[DFT-HSE06] near-interface V_Ga at SiO2/GaN(1-100), distance into GaN from interface 2: 0.6 Å, first coordination shell of 3 N and 1 O (remark: one site in one model; a nearby site is lower; a lower state of another sort isn't counted; includes a wider rearrangement of the stack; not converged with the cell's size; this method missed its lab check): effective correlation energy U (charge -1) = -0.40 eV, effective correlation energy U (charge -2) = -0.26 eV